First-principles data

HSE06 hybrid DFT run on c-In₂O₃, Ag-for-In substitution (AgIn), charge +1, spin 1/2, on the In site with 6 O at a mean 2.18 Å, about Ci symmetry, nucleus: In with 6 O at 2.13 to 2.22 Å, 3.87 Å from the atom with the most spin, mean of 2 alike (remark: the sign means little, as η is near 1) finished: quadrupole coupling eQVzz/h of ¹¹⁵In = -107 MHz, field-gradient asymmetry η = 0.93